InP (R-3m) / PBE+D3(BJ) / calculated electronic band gap 0.60 eV; vs measured: InP (phase not stated): band gap 1.35 eV (direct, unstrained)
SnGeO4 (P-421m) / PBE0@PBE / calculated electronic band gap 3.61 eV
Ta2NbRu3 (P4/mmm), applied [100]–[001] shear of +1.5% / PBEsol / calculated electronic band gap 0.00 eV
InGa2Sb3Te9, nanosheet / PBEsol / calculated electronic band gap 0.00 eV
HfSnSe2Te2 (Pm) / r2SCAN+rVV10 / calculated electronic band gap 0.00 eV
CaSe2 (I4/mmm) / r2SCAN0+D4 / calculated electronic band gap 1.87 eV
W2MoSi6 (C222), under uniaxial strain of -1.5% in the [001] direction, other dimensions fixed / r2SCAN+rVV10 / calculated electronic band gap 0.00 eV
CaZrCo4Si4 (C2/m), -1.5% uniaxial strain along [010] / PBEsol / calculated electronic band gap 0.00 eV